First-principles data

[PET-OMat-S (machine-learned potential)] AgAuCuSn (P3m1), (11-20) surface, 8.4 Å film: surface energy = 0.68 J/m²
[rMS-RPBEl] Cu3Au-type InPt3, Ta_In defect, 1/8 substitution: substitution energy = -2.46 eV